Simulation summary

α-cristobalite SiO2(101) with 4.9 Si-CH3 per nm², etch step (*O)3Si(CH3) + H2O(g) → (*O)3Si(OH) + CH4(g) (H2O replacing CH3), 1.63 nm² cell / rev-vdW-DF2//r2SCAN+rVV10 (remark: not checked against measurements) / adsorption energy before reaction (negative if bound): -0.33 eV / reaction energy (from the separated reactants to the separated products): -1.10 eV / reaction energy (from the separated reactants to the adsorbed products, before desorption): -1.18 eV / desorption energy of the gaseous product: 0.08 eV
H-covered Si(001)-2×1, reaction SiHCl(g) + H* → SiH2Cl* (insertion in a surface bond) at a surface Si atom, 2.36 nm² cell / r2SCAN+rVV10 (remark: not checked against measurements) / adsorption energy before reaction (negative if bound): -0.92 eV / reaction energy (from the separated reactants to the product): -2.52 eV